First-principles data

PBEsol on r²SCAN+rVV10 geometries gives La-doped rutile TiO2 with 2 La replacing Ti and 1 O vacancy per 8 formula units (most stable arrangement found, (110)-oriented film, 0% in-plane biaxial strain, P1 symmetry, axes of the ideal rutile cell, a ≤ b) (remark: this method missed its lab check; the rutile cell is partly reconstructed; for one orientation of the dopants) a clamped-ion permittivity ε∞,a of 4.95, an ion-clamped dielectric constant along b of 5.05 and an optical dielectric constant along the c axis of 5.43.
r²SCAN+rVV10 gives the etch step *Ta + *OH + HF(g) → *Ta-F + H2O(g) (HF turning OH into H2O) on amorphous Ta2O5 with a surface OH concentration of 4.7 × 10¹⁴ cm⁻² (at a site with one Ta that starts bonded to O at 1.88, O at 1.93, O at 1.98, O at 2.01, O at 2.02 and O at 2.14 Å, 1.27 nm² cell) (remark: one patch of a glass that a learned potential made; the saddle covers only a later part of the step; the surface is metastable, as it has a lower form) a Ta-F distance at the transition state (a bond that the reaction forms) of 2.62 Å, a O-H distance at the transition state (a bond that the reaction forms) of 1.20 Å, a fluorine–hydrogen separation in the transition state for the bond that breaks of 1.12 angstrom and an oxygen–tantalum separation in the transition state for the bond that breaks of 2.08 angstrom.
transition-state theory with Eckart tunneling on ωB97M-V//ωB97X-D3(BJ) predicts that the exchange reaction MoOCl4(g) + Si2H6(g) → MoH(O)Cl3(g) + SiH3SiH2Cl(g) (remark: not checked against measurements; part of the path wasn't followed, so the barrier may be higher) has a base-10 logarithm of the high-pressure-limit probability of reaction per collision at 100 °C of -14.8, a base-10 logarithm of the high-pressure-limit probability of reaction per collision at 200 °C of -12.8, a base-10 logarithm of the high-pressure-limit probability of reaction per collision at 300 °C of -11.4 and a base-10 logarithm of the high-pressure-limit probability of reaction per collision at 400 °C of -10.5.
PBEsol ΔSCF on HSE06 geometries gives a Si atom (bonded to 4 Si at 2.32 to 2.38 Å; 1.8 Å into the Si from the Si/SiO2 interface at the channel's lower face) in a stack of Si(001)/SiO2/ZrO2 stack (remark: atoms' shifts narrowly missed their lab check; one small model of the interface; the frozen core made Si's shifts 12% too large in test molecules) a Si 2p binding energy shift relative to the average inside the Si layer of -0.16 eV, a Si 2p XPS shift (initial-state part, referenced to the average peak position inside the Si) of -0.26 eV and a Si 2p binding-energy shift due to final-state effects (reference: average line inside the silicon) of 0.10 eV.
ωB97M-V//PBE0-D3(BJ) gives the gas-phase reaction Ge(NMe2)3(OH) → Ge(NMe2)3 + OH (remark: not checked against measurements) a ΔH_diss(298 K) of the bond of 428.3 kJ mol⁻¹, a G(products) − G(reactants) at 298 K and 1 bar of 383 kJ mol⁻¹, a G(products) − G(reactants) at 500 K and 1 bar of 352 kJ mol⁻¹ and a G(products) − G(reactants) at 700 K and 1 bar of 321 kJ mol⁻¹.
r²SCAN gives an In atom (bonded to 6 O; 3.37 Å from the defect) at interstitial H (charge -1; as H on metal; nearest metals Ga at 1.6 Å, Zn at 2.0 Å, In at 2.7 Å, Zn at 3.0 Å and Zn at 3.3 Å) in a-InGaZnO (In:Ga:Zn = 4:2:3) (remark: not checked against measurements; a learned potential made the glass; usually not the lowest form at this charge; without the cell's charged background, about 0.2 eV higher per unit of positive charge; with the core hole its sign may differ) an initial-state In 1s core-level binding energy shift relative to the In average in the defect-free film of -0.01 eV and an In 1s binding energy shift without final-state effects, relative to the same atom in the absence of the defect of -0.07 eV.
r²SCAN+rVV10 predicts that a surface Al atom (bonded to 6 Ni and 2 Al, and to N of the adsorbate; 0.4 Å above the adsorbate-free surface's top heavy atom; one of 2 alike) beside intact adsorbed Hf(NMe2)4 on bare NiAl(110) (coverage 1.08 per nm²) has a shortest Al-Ni bond distance of 2.52 angstrom, a distance from Al to its farthest bonded Ni neighbor of 2.84 angstrom, a d_min(Al–Al) of 2.88 angstrom, a max. Al-Al bond distance of 2.91 angstrom and a substrate–adsorbate bond distance d(Al–N) of 1.99 angstrom.
HSE06 predicts that V_O + N near the interface of a-Al2O3 on a-InGaZnO4 (in the amorphous Al2O3, 0.4 Å away from interface 2) (remark: one site in one model; this method missed its lab check) has a 14N isotropic hyperfine interaction at the main spin-bearing atom, charge state +3 of 18.7 MHz.